Task: estimate the DFT-LDA result for a two-dimensional crystal of lead(II) oxalate (P-1) (2 layers).
Answer: mean electron effective mass 3.52 m_e

Q: What does PBEsol+D3 give for Mg3ZnCd2Te6 (P31m)?
A: The mean electron effective mass is 0.11 m_e.

Q: What does DFT (PBEsol) give for TiZr2Si3O12 (P2)?
A: The mean electron effective mass is 1.92 m_e.

Q: What does PBE+D3(BJ) give for a two-dimensional crystal of ordered GaSe0.5S0.5 (R3m) (3 layers)?
A: The mean electron effective mass is 0.18 m_e.

Q: What does r2SCAN+rVV10 give for SnO (Pmn21)?
A: The mean electron effective mass is 0.34 m_e.

Task: estimate the rev-vdW-DF2 result for Sn3SSe5 (P31m).
Answer: mean electron effective mass 0.28 m_e

Task: estimate the revTPSS result for a two-dimensional crystal of Sn5MgO6 (Pm) (1 layer).
Answer: mean electron effective mass 0.90 m_e

Task: estimate the DFT (PBEsol) result for Sn3ZrSr4O12 (P4/m).
Answer: mean electron effective mass 0.39 m_e

Q: What does PBE+D3(BJ) give for ScSbSe2Te (R3m) (remark: doubtful: the gap is so narrow that the bands may be inverted)?
A: The mean electron effective mass is 0.77 m_e.

Q: What does DFT (PBE) give for Ba2SnPbO6 (I4/m)?
A: The mean electron effective mass is 0.33 m_e.

Q: What does vdW-DF-C09 give for ordered Al0.875In0.125P0.375As0.25Sb0.375 (Pm)?
A: The mean electron effective mass is 0.29 m_e.

Task: estimate the DFT (PBEsol) result for ordered Ba0.5Sr0.5Hf0.5Ti0.5O3 (I-4).
Answer: mean electron effective mass 0.66 m_e